First-principles data

formula  space group  functional  result
orthorhombic hafnium titanium selenide (HfTi2Se)  Cmcm  DFT-r2SCAN  nearest neighbours (Ti–Se) 2.59 Å; nearest neighbours (Hf–Se) 2.76 Å
orthorhombic intermetallic Fe2Pd6Al  Fmmm  DFT-r2SCAN  nearest neighbours (Fe–Pd) 2.57 Å; nearest neighbours (Pd–Al) 2.57 Å
tetragonal intermetallic ZrTaAg  P4/nmm  DFT-r2SCAN  nearest neighbours (Ag–Ag) 2.84 Å; nearest neighbours (Ta–Ta) 2.84 Å; nearest neighbours (Zr–Ag) 2.94 Å
tetragonal lanthanum rhodium germanide (LaRhGe3)  I4mm  DFT-r2SCAN  nearest neighbours (Rh–Ge) 2.41 Å; nearest neighbours (La–Ge) 3.24 Å
trigonal intermetallic WMn8Ru3  P3m1  DFT-r2SCAN  nearest neighbours (Mn–Mn) 2.28 Å; nearest neighbours (Mn–Ru) 2.74 Å; nearest neighbours (W–Ru) 2.75 Å
monoclinic sodium plutonium tin sulfide (Na3Pu2SnS6)  C2/m  DFT-r2SCAN  nearest neighbours (Pu–S) 2.75 Å; nearest neighbours (Na–S) 2.88 Å; nearest neighbours (Sn–S) 2.88 Å
orthorhombic holmium cobalt germanide (HoCoGe)  Pnma  DFT-r2SCAN  nearest neighbours (Co–Ge) 2.47 Å; nearest neighbours (Ho–Co) 2.85 Å
tetragonal ordered CeIr2Ge0.5Si1.5  P-4m2  DFT-r2SCAN  nearest neighbours (Ir–Si) 2.38 Å; nearest neighbours (Ir–Ge) 2.46 Å; nearest neighbours (Ce–Ir) 3.16 Å
Ta2VO6  C2/m  r2SCAN+U  nearest neighbours (Ta–O) 1.82 Å; nearest neighbours (V–O) 2.11 Å
monoclinic intermetallic La4IrIn2  C2/m  DFT-r2SCAN  nearest neighbours (La–Ir) 2.76 Å; nearest neighbours (In–In) 3.04 Å
trigonal intermetallic La3Pd6Zn2Al  P-3m1  DFT-r2SCAN  nearest neighbours (Pd–Al) 2.55 Å; nearest neighbours (Pd–Zn) 2.68 Å; nearest neighbours (La–Pd) 2.95 Å
Ag5AsO6  C2/m  DFT-r2SCAN  nearest neighbours (As–O) 1.85 Å; nearest neighbours (Ag–O) 2.26 Å
triclinic NbKCsSeS2  P-1  r2SCAN+rVV10  nearest neighbours (Nb–S) 2.26 Å; nearest neighbours (Nb–Se) 2.41 Å; nearest neighbours (K–S) 3.23 Å; nearest neighbours (Cs–S) 3.53 Å
orthorhombic magnesium cadmium palladium oxide (MgCdPdO4)  Imma  DFT-r2SCAN  nearest neighbours (Pd–O) 2.01 Å; nearest neighbours (Mg–O) 2.05 Å; nearest neighbours (Cd–O) 2.10 Å
trigonal indium ruthenium oxide (InRu2O6)  P-3m1  DFT-r2SCAN  nearest neighbours (Ru–O) 1.95 Å; nearest neighbours (In–O) 2.14 Å
monoclinic intermetallic Sr8AuGa2  Cm  DFT-r2SCAN  nearest neighbours (Sr–Ga) 3.19 Å; nearest neighbours (Sr–Au) 3.23 Å
monoclinic InLiAs2O7  C2  DFT-r2SCAN  nearest neighbours (As–O) 1.66 Å; nearest neighbours (In–O) 2.10 Å; nearest neighbours (Li–O) 2.13 Å
MnPd9Bi2  P4/mmm  DFT-r2SCAN  nearest neighbours (Mn–Pd) 2.77 Å; nearest neighbours (Pd–Pd) 2.77 Å; nearest neighbours (Pd–Bi) 2.84 Å
monoclinic copper gold telluride (CuAuTe2)  C2/m  r2SCAN+rVV10  nearest neighbours (Cu–Te) 2.57 Å; nearest neighbours (Au–Te) 2.63 Å
orthorhombic intermetallic Sr2Ca3Mg  Cmmm  DFT-r2SCAN  nearest neighbours (Ca–Mg) 3.54 Å; nearest neighbours (Sr–Ca) 3.72 Å
orthorhombic intermetallic Y3Pd3Al  Cmcm  DFT-r2SCAN  nearest neighbours (Pd–Al) 2.53 Å; nearest neighbours (Pd–Pd) 2.81 Å; nearest neighbours (Y–Pd) 2.92 Å
tetragonal magnesium iron cobalt carbide (MgFe2CoC)  P4/mmm  DFT-r2SCAN  nearest neighbours (Fe–C) 1.93 Å; nearest neighbours (Co–C) 1.94 Å; nearest neighbours (Mg–Co) 2.73 Å
Pd15PtIn4  P4/mmm  DFT-r2SCAN  nearest neighbours (Pd–Pd) 2.78 Å; nearest neighbours (Pd–Pt) 2.78 Å; nearest neighbours (Pd–In) 2.81 Å
monoclinic Ni2TeO3Cl2  P21/m  r2SCAN+U+rVV10  nearest neighbours (Te–O) 1.87 Å; nearest neighbours (Ni–O) 1.97 Å; nearest neighbours (Ni–Cl) 2.32 Å
orthorhombic intermetallic V2Co3Ga3  Immm  DFT-r2SCAN  nearest neighbours (Co–Ga) 2.48 Å; nearest neighbours (V–V) 2.49 Å
C10H10N4NiS4  C2/c  r2SCAN+rVV10  nearest neighbours (C–H) 1.09 Å; nearest neighbours (C–N) 1.16 Å; nearest neighbours (C–C) 1.38 Å; nearest neighbours (C–S) 1.70 Å; nearest neighbours (Ni–S) 2.13 Å
orthorhombic intermetallic LaMg2Zn  Cmcm  DFT-r2SCAN  nearest neighbours (Mg–Zn) 2.77 Å; nearest neighbours (La–Zn) 3.13 Å
tetragonal indium tin iodide (InSn2I5)  I4/mcm  r2SCAN+rVV10  nearest neighbours (Sn–I) 3.00 Å; nearest neighbours (In–I) 3.69 Å
orthorhombic rhodium copper boride (Rh2CuB)  Cmcm  DFT-r2SCAN  nearest neighbours (Rh–B) 2.14 Å; nearest neighbours (Cu–B) 2.37 Å
Sc2NiCu6  C2/m  DFT-r2SCAN  nearest neighbours (Sc–Ni) 2.54 Å; nearest neighbours (Cu–Cu) 2.55 Å
monoclinic intermetallic Ba8PdZn2  C2/m  DFT-r2SCAN  nearest neighbours (Ba–Pd) 3.35 Å; nearest neighbours (Ba–Zn) 3.36 Å
C24H10F10Hg  P-1  r2SCAN+rVV10  nearest neighbours (C–H) 1.08 Å; nearest neighbours (C–F) 1.33 Å; nearest neighbours (C–C) 1.38 Å; nearest neighbours (Hg–C) 2.06 Å